Calculated properties

Calculations on CHCH(O)CHC/Ir(111) with rev-vdW-DF2 yield a minimum bond length from adsorbed-species carbon to surface iridium of 1.99 Å, a minimum bond length from adsorbed-species oxygen to surface iridium of 1.98 Å, a maximum C–C bond distance in the adsorbate of 1.56 Å, a d_max(C-H) within the adsorbate of 1.11 Å and a C–O bond length in the adsorbate of 1.40 Å.
Calculations on CHCNC adsorbed on Al/Ir-terminated IrAl(110) with rev-vdW-DF2 yield a minimum bond length from adsorbed-species carbon to surface iridium of 1.90 Å, a minimum bond length from adsorbed-species carbon to surface aluminum of 2.18 Å, a d_max(C-N) within the adsorbate of 1.48 Å, a C–C bond length in the adsorbate of 1.38 Å and a C–H bond length in the adsorbate of 1.10 Å.